First-principles data

Q: What does transition-state theory on optB88-vdW//r²SCAN+rVV10 (no better than guessing on published processes) give for the initial uptake of tetrakis(dimethylamido)hafnium after the inhibitor N,N-dimethylaniline (100 Pa; a layer with a one-molecule gap in each cell wherever it stays) on bare W(110) versus amorphous HfO2 with 6.7 OH per nm² (precursor at 10 Pa) (remark: r2SCAN+rVV10 missed its lab check on sticking probabilities; first steps on ideal surfaces, not a film's selectivity; one patch of a glass that a learned potential made; this approach missed its lab check on selectivity; uptake on W(110) is rough)?
A: The log10 uptake rate on W(110) minus log10 uptake rate on HfO2 at 150 °C is -5.3, the log10 uptake rate on W(110) minus log10 uptake rate on HfO2 at 250 °C is -6.4 and the log10 uptake rate on W(110) minus log10 uptake rate on HfO2 at 350 °C is -7.0.